H-terminated Ge(111), reaction Si(SiH3)4(g) + H* → Si(SiH3)3* + SiH4(g) (exchange with a surface group; the two bonds swap partners) at a surface Ge atom, periodic surface cell, 1.25 nm² | r2SCAN+rVV10 | length of the new Si-Ge bond in the product 2.41 Å